DFT results

r2SCAN+rVV10 predicts that Cs2CaMgAs2 (Ibam, No. 72) has a density-of-states mass of conduction electrons of 0.59 m_0, an effective density of states at the conduction band edge at room temperature of 1.1e+19 cm^-3, a splitting between the lowest and second-lowest conduction bands of 0.25 eV, a m_h of 1.9 m_0, a m*_DOS,h of 5.4 m_0 and an effective DOS N_v (T = 300 K) of 3.2e+20 cm^-3.

r2SCAN gives ScTi3Ir4 (P4/mmm, No. 123) a Re(ε) at 633 nm of 15 and an imaginary part of the dielectric function at 633 nm of 28.